Simulation summary

| crystal | system | method | remark | quadrupole coupling C_Q of ¹⁷O [MHz] |
|---|---|---|---|---|
| low-density a-InGaZnO4 (ρ = 5.24 g/cm³) | O atom (bonded to 2 In and 2 Zn; 3.50 Å from the defect) at an O vacancy holding one H (charge +1; as H on metal; the missing O was bonded to 2 In, 1 Ga and 1 Zn; nearest metals Ga at 1.8 Å, Zn at 2.0 Å, In at 2.5 Å, In at 3.1 Å and In at 3.7 Å) | HSE06 on r²SCAN geometries | such values missed their lab check; a learned potential made the glass; the sign means little, as η is near 1 | 1.33 |